Computed values

TM gives monoclinic Sc-Cu-Au-Ga compound Sc₄CuAu₃Ga₄ (Pm) (remark: doubtful: it includes the strain energy of another functional's geometry) a ΔH_f of -0.7 eV per atom.